Ta2NbGe3 (P-3m1) by DFT-PBEsol -> bulk modulus 162 GPa
C₃Si (Imm2, orthorhombic), uniaxially strained by +1% along [100] by PBE+D3(BJ) -> computed energy gap 0.7 eV
ordered Sn₀.₈₇₅Ge₀.₁₂₅ (P4̄3m, cubic), biaxial ε_∥ = -1.5%, (110) plane by GFN1-xTB (tight binding) -> cell volume per atom 32 Å^3/atom
Al₃N₆Sc₂Y (C2/m, monoclinic) by DFT-PBEsol -> cell volume per atom 10 Å^3/atom
Ta3Al3C5 (P63/mmc), at 5 GPa by PET-OMAD-S (machine-learned potential) -> cell volume per atom 11 Å^3/atom
CuRu (Pm3̄m, cubic), 12 GPa by CHGNet 0.3.0 (machine-learned potential) -> cell volume per atom 13 Å^3/atom
CuPt-ordered Ga2PAs (R3m) by MACE-MPA-0+D3(BJ) (machine-learned potential) -> shear modulus (VRH average) 40.63 GPa, Young's modulus (Voigt–Reuss–Hill average) 104.4 GPa, elastic stiffness coefficient c11 142.6 GPa, elastic stiffness coefficient c12 53.99 GPa, elastic stiffness coefficient c13 46.10 GPa, elastic stiffness coefficient c33 149.2 GPa
H₂KPr (P3̄m1, trigonal), 1.5 GPa by rev-vdW-DF2+U -> electronic DOS in a window of about ±0.2 eV centered on the Fermi energy 0.248 states/eV per atom, average Fermi velocity 3.035 10⁵ m/s, spin polarisation of the electronic states near the Fermi level 4.08 %, largest single-site spin moment (m_max) 1.934 μB